Calculated properties

With RPBE+D4, we obtain for oxygen at the coincidence interface joining Ru(0001) to a graphene bilayer (one solute atom per 0.82 nm², matched at 13:16 surface cells, rotated by 13.9°, graphene strained by -1% and -1%) (remark: not checked against measurements; an idealized interface, with no sites tried inside the graphene) a minimum segregation energy over all sites, relative to an interstitial site in bulk Ru (negative if bound) of -3.20 eV.